Q: What does DSH give for tetragonal scheelite BiVO4 ((001) in-plane biaxial strain of -0.8%)?
A: The theoretical Eg^dir is 4.108 eV.

Q: What does HSE06 give for tetragonal BaCu2O2 (I41/amd, no. 141) ((110) in-plane biaxial strain of -1.5%)?
A: The theoretical Eg^dir is 2.527 eV, the strain energy is 2.701 meV/atom and the average in-plane stress (tensile positive) is -1.665 GPa.

Task: estimate the GGA-PBEsol result for rhombohedral Al2PAs (R3m, no. 160) (-2.4% equibiaxial strain in (10-10), other strain components zero).
Answer: theoretical Eg^dir 1.950 eV

Q: What does HSE06 give for HgZn4S2Se3 (R3m)?
A: The theoretical Eg^dir is 1.843 eV.

Q: What does GGA-PBEsol give for trigonal Lu2S2Te (P-3m1, no. 164)?
A: The theoretical Eg^dir is 2.021 eV.

Q: What does DSH give for rhombohedral KBiTi2O6 (R3, no. 146)?
A: The theoretical Eg^dir is 5.025 eV and the median optical transition energy E_med is 8.408 eV.
As measured, K0.5Bi0.5TiO3 (alloy, P4mm) has an optical gap of 3.01 eV (ceramic, direct-gap Tauc plot, UV-visible Tauc plot).

Task: estimate the HSE06+D3(BJ) result for PtS2Cl6 (P-1) (at 4 GPa).
Answer: theoretical Eg^dir 3.015 eV

Q: What does GGA-PBEsol give for CdTaNO2 (P4mm)?
A: The theoretical Eg^dir is 0.641 eV.

Q: What does HSE06 give for tetragonal CaSnO3 (I4/mcm, no. 140)?
A: The theoretical Eg^dir is 4.058 eV.

Task: estimate the LDA result for Zr2N2O (I4/mmm).
Answer: theoretical Eg^dir 1.890 eV

Task: estimate the DSH result for CaClI (C2/m).
Answer: theoretical Eg^dir 6.825 eV

Task: estimate the B1WC result for InGaAl2BP5 (Cm).
Answer: theoretical Eg^dir 1.466 eV

Task: estimate the HSE06 result for triclinic Cu4Hg2SiGeS4Se4 (P1, no. 1) ((010) in-plane biaxial strain of -0.8%).
Answer: theoretical Eg^dir 1.120 eV, strain energy 1.256 meV/atom and average in-plane stress (tensile positive) -1.101 GPa

Q: What does r2SCAN0 give for MgZnHfO4 (Cm)?
A: The theoretical Eg^dir is 5.944 eV and the median optical transition energy E_med is 12.48 eV.

Task: estimate the GGA-PBEsol result for monoclinic AlBiO3 (C2/m, no. 12) ((001) in-plane biaxial strain of -2%).
Answer: theoretical Eg^dir 2.628 eV

Task: estimate the r2SCAN+rVV10 result for rhombohedral Hg3Ga2O6 (R-3c, no. 167).
Answer: theoretical Eg^dir 2.155 eV